unsupported (100) nanosheet comprising 8 cationic layers of antipolar Pbca-HfO₂, indexed on a 10.0 × 5.2 × 5.0 Å cell, bare; r2SCAN+rVV10 (remark: the same calculation in HSE06 missed its lab check; the k-mesh can miss a band edge); bulk-referenced ionization potential (average of the two surfaces) 7.97 eV
a free-standing (001) film of 6 cation layers cut from monoclinic (P21/c) ZrO2, with 2 HCl taken up on each face per 27 Å² cell; HSE06 on r2SCAN+rVV10 geometries (remark: this method missed its lab check; sensitive to the arrangement of H; the k-mesh can miss a band edge); bulk-referenced ionization potential (average of the two surfaces) 9.74 eV